1. tantalum on the hafnium site near the interface of a-HfO₂ on a-InGaZn₄O₇, 0.8 Å into the amorphous HfO2 from interface 1, at a site bonded to 5 O: HISS (remark: one site in one model; shallow levels aren't counted; includes a wider rearrangement of the stack) stable charge across the gap of amorphous InGaZn4O7 1 e